Simulation summary

We ran r2SCAN+rVV10 on a top Ga atom (originally bonded to 5 F) carrying 2 HCOO (the surface has 2 F fewer) on amorphous GaF3 (1.39 nm² cell) (remark: one site of one small amorphous model) and found that its Bader charge of the Ga atom is 2.11 e, its total Bader charge on the ligands is -1.26 e, its outward displacement of the Ga atom is 0.45 Å, its minimum Ga-surface bond length is 1.92 Å and its number of surface bonds retained by the Ga atom is 3.
We ran r2SCAN+rVV10 on the Ga(Bi) defect in rhombohedral Bi2Se3 (R-3m) and found that its QTAIM charge of the Ga atom with the defect in the 0 charge state is 1.07 e.